When TiGe3O8 (space group P-4m2, no. 115) is calculated with DFT-r2SCAN, the crystal density is 2.523 g/cc, the mean nearest-neighbor separation is 1.728 Å, the length of lattice vector a is 5.675 Å, the c-axis lattice parameter is 8.045 Å, the average distance d_avg from Ti to the 4 nearest atoms is 1.792 Å and the average distance d_avg from Ge to the 4 nearest atoms is 1.722 Å.
When α-Ti (space group P63/mmc) (+4.5% shear strain between [11-20] and [1-100]) is calculated with DFT-HSE06, the density of electronic states g(E) within roughly 0.2 eV on either side of the Fermi level is 0.600 states/eV per atom, the mean Fermi velocity ⟨v_F⟩ is 4.023 10⁵ m/s, the ΔE vs. the undeformed cell is 6.111 meV/atom and the τ is 2.825 GPa.
When BiAlO3 (space group Cm, no. 8) (keeping the BiGaO3 lattice) is calculated with r2SCANh+SOC, the calculated E_gap is 3.3 eV.
We ran HSE12 on Mn2PtGe (space group P4/mmm, no. 123) (-2.4% [100] uniaxial strain) (remark: without LO-TO splitting) and found that its top zone-centre optical mode is 246 cm⁻¹.
When Rb2ThCl4IBr (space group Cm, no. 8) (keeping the Cs2ThCl4IBr lattice) is calculated with DFT-PBEsol (remark: without LO-TO splitting), the top zone-centre optical mode is 283 cm⁻¹.
We ran DFT-r2SCAN on RbClF2 (space group R-3m, no. 166) (keeping the KClF2 lattice) and found that its static dielectric constant κ is 5.
We ran SevenNet-l3i5 (machine-learned potential) on Ti4WNi3 (space group P4/mmm, no. 123) (remark: doubtful: it relaxed to a cell whose proportions differ from the given one's by over 8%) and found that its V/N is 14 Å³/atom.
When ZnPtAs (space group F-43m, no. 216) is calculated with SCAN, the V/N is 17 Å³/atom.
We ran LAK on ScHf5 (space group P-62m) and found that its density of electronic states g(E) within roughly 0.2 eV on either side of the Fermi level is 0.601 states/eV per atom.
We ran DFT-HSE06 on AgAu2Al (space group Cm, no. 8) and found that its calculated E_gap is 0.0 eV.
When Pd4S (space group P-421c) (-1% uniaxial strain along [110]) is calculated with DFT (LDA), the calculated E_gap is 0.0 eV.
We ran DFT-HSE06 on In3GaAlN5 (space group R3m, no. 160) ((10-10) in-plane biaxial strain of +1.5%) and found that its V/N is 14 Å³/atom.
We ran DFT-r2SCAN on Sc4Bi3Te (space group Cmmm) and found that its density of electronic states g(E) within roughly 0.4 eV on either side of the Fermi level is 0.399 states/eV per atom.
When LuTaO4 (space group C2/m, no. 12) is calculated with DFT-HSE06, the calculated lowest direct band-gap energy E_dir is 5.957 eV.
When Rb2AsCl5 (space group I4mm, no. 107) is calculated with r2SCAN+D4, the lowest zone-center optical phonon frequency (negative if imaginary) is 38.81 cm⁻¹, the average ε_∞ is 2.887, the orientationally averaged refractive index in the long-wavelength limit is 1.699 and the extraordinary minus ordinary refractive index is -0.160.
We ran PBEsol on HSE06 bands+SOC on Ga2AlP2As (space group I-4m2, no. 119) and found that its electron mobility averaged over all directions at 300 K is 315.6 cm²/(V s), its in-plane (basal) electron mobility at 300 K is 283.8 cm²/(V s), its mobility of electrons parallel to the c axis at T = 300 K is 379.1 cm²/(V s), its hole mobility μ_h at 300 K (averaged over directions) is 294.6 cm²/(V s), its μ_h (⊥ c, 300 K) is 322.7 cm²/(V s) and its μ_h along c at 300 K is 238.2 cm²/(V s).